Calculated properties

compound  theory  remark  minimum adatom–Ru distance at the TS of the lowest-barrier hop [Å]  adatom height at the transition state of the easiest hop, relative to the clean surface's outermost atom [Å]  Bader charge at the transition state of the lowest-barrier hop [e]  magnitude of the Hirshfeld atomic spin population N↑ − N↓ of the adatom at the easiest hop's saddle point [μB]
Al adatom on Ru(0001)  r²SCAN+rVV10  the program warned about an electronic state  2.39  1.90  1.09  0.00